r²SCAN predicts that Y3PdAg2 [P4/mmm] has a mean density of states in a window of roughly ±0.4 eV centred on E_F of 0.669 states/eV per atom.